Calculated properties

ordered Hf0.5Zr0.5O2 in Pc, tantalum-on-hafnium substitution, net magnetization 2 μB (q = -1), 1 μB (q = -2) / HSE06 (remark: one charge is never the lowest (negative U)) / mass-weighted displacement ΔQ between charge states -1 and -2: 8.43 amu^½ Å / largest single-atom relaxation between charge states -1 and -2: 0.53 Å
ZrSiO4 in I4_1/amd, interstitial hydrogen, N↑ − N↓ equivalent to 1 μB at q = 0 and 0 μB at q = -1, higher-lying local minimum at q = 0 / DD-r2SCAN (remark: one charge is never the lowest (negative U)) / mass-weighted displacement ΔQ between charge states 0 and -1: 2.74 amu^½ Å / largest single-atom relaxation between charge states 0 and -1: 0.73 Å
rutile GeO2, chromium-on-germanium substitution, net magnetization 1 μB (q = +1), 2 μB (q = 0) / DD-r2SCAN / mass-weighted displacement ΔQ between charge states +1 and 0: 0.94 amu^½ Å / largest single-atom relaxation between charge states +1 and 0: 0.06 Å
wurtzite GaN in P6_3mc, pair made of a tin-on-gallium substitution and a manganese-on-gallium substitution, net magnetization 4 μB (q = +1), 5 μB (q = 0) / r2SCAN / mass-weighted displacement ΔQ between charge states +1 and 0: 1.40 amu^½ Å / largest single-atom relaxation between charge states +1 and 0: 0.15 Å
diamond cubic Si in Fd-3m, pair made of aluminum at a substitutional site and aluminum at a substitutional site, net magnetization 1 μB (q = -1), 0 μB (q = -2) / HSE06 (remark: the pair isn't bound at some charges) / mass-weighted displacement ΔQ between charge states -1 and -2: 1.32 amu^½ Å / largest single-atom relaxation between charge states -1 and -2: 0.09 Å
monoclinic HfO2, pair made of a vacant oxygen site and a barium-on-hafnium substitution, 3-coordinate O site, mean O–Hf bond length 2.08 Å, spin-only moments 0 μB (charge +2) and 1 μB (charge +1) / HSE06 (remark: one charge is never the lowest (negative U)) / mass-weighted displacement ΔQ between charge states +2 and +1: 5.08 amu^½ Å / largest single-atom relaxation between charge states +2 and +1: 0.77 Å
A-type La2O3, native oxygen interstitial, N↑ − N↓ equivalent to 0 μB at q = 0 and 1 μB at q = -1, higher-lying local minimum at q = -1 / HSE06 (remark: one charge is never the lowest (negative U)) / mass-weighted displacement ΔQ between charge states 0 and -1: 2.74 amu^½ Å / largest single-atom relaxation between charge states 0 and -1: 0.10 Å
4H-SiC in P63mc, C on Si's site next to a vacancy of Si, on the hexagonal site of Si and the quasi-cubic site of Si, net spin 2 μB at charge -2 and 1 μB at charge -3 / DD-r2SCAN (remark: the spin is unsure) / mass-weighted displacement ΔQ between charge states -2 and -3: 0.71 amu^½ Å / largest single-atom relaxation between charge states -2 and -3: 0.07 Å
Ge-site vacancy close to the SiO2/Si0.25Ge0.75(001) interface with relaxed Si0.25Ge0.75, 3.3 Å into Si0.25Ge0.75 from interface 2, local environment 3 Ge + 1 Si / HSE06 (remark: one site in one model; a metastable level; the defect moves or rebonds away from this site; its rebonding leaves an atom further out short of a bond; not converged with the cell's size; this method missed its lab check; includes rebonding) / mass-weighted displacement ΔQ between charge states -3 and -4: 21.1 amu^½ Å
cubic In2O3, carbon-on-oxygen substitution, N↑ − N↓ equivalent to 1 μB at q = +5 and 0 μB at q = +4, higher-lying local minimum at q = +4 / r2SCAN (remark: it has rearranged away from the named sites; one charge is never the lowest (negative U); the same atoms are lower as another defect; an unsure charge correction) / mass-weighted displacement ΔQ between charge states +5 and +4: 4.07 amu^½ Å / largest single-atom relaxation between charge states +5 and +4: 0.26 Å
tetragonal SrTiO3 in I4/mcm, technetium-on-titanium substitution, net magnetization 2 μB (q = +1), 3 μB (q = 0) / HISS (remark: depends on the cell's size; may include a distortion of the host itself) / mass-weighted displacement ΔQ between charge states +1 and 0: 1.82 amu^½ Å / largest single-atom relaxation between charge states +1 and 0: 0.10 Å
InGaZnO4 in P2/m, pair made of interstitial hydrogen and a vacant indium site, cation-ordered model, 6-fold O-coordinated In site, mean neighbour distance 2.19 Å, spin moment 2 μB at charge +2 and 1 μB at charge +1 / r2SCAN (remark: the same atoms are lower as another defect; one charge would lose its carrier to a band) / mass-weighted displacement ΔQ between charge states +2 and +1: 10.97 amu^½ Å / largest single-atom relaxation between charge states +2 and +1: 1.84 Å
MgO in Fm-3m, germanium-on-magnesium substitution, net magnetization 0 μB (q = +2), 1 μB (q = +1) / HISS (remark: one charge is never the lowest (negative U)) / mass-weighted displacement ΔQ between charge states +2 and +1: 1.98 amu^½ Å / largest single-atom relaxation between charge states +2 and +1: 0.22 Å
B4 ZnO, osmium-on-zinc substitution, N↑ − N↓ equivalent to 2 μB at q = +2 and 3 μB at q = +1, higher-lying local minimum at q = +2 / HISS (remark: the spin is unsure) / mass-weighted displacement ΔQ between charge states +2 and +1: 4.28 amu^½ Å / largest single-atom relaxation between charge states +2 and +1: 0.23 Å
Si on Hf's site near the interface of Hf0.5Zr0.5O2/SiO2 on Si(001), 0.8 Å into the amorphous SiO2 from interface 2, the first interface of SiO2 with Hf0.5Zr0.5O2, at a site bonded to 5 O / HSE06 (remark: one site in one model; a metastable level; this method missed its lab check; includes rebonding) / mass-weighted displacement ΔQ between charge states -1 and -2: 12.9 amu^½ Å
substitutional tungsten (W_In) near the interface in an amorphous HfO2-on-In3GaZn2O8 stack, both layers amorphous, within a-In3GaZn2O8, 0.7 Å beyond interface 2, first shell of 6 O / HSE06 (remark: one site in one model; one charge is only metastable; the glass itself may hold the carrier; includes a wider rearrangement of the stack; not converged with the cell's size; includes rebonding) / mass-weighted displacement ΔQ between charge states +3 and +1: 21.5 amu^½ Å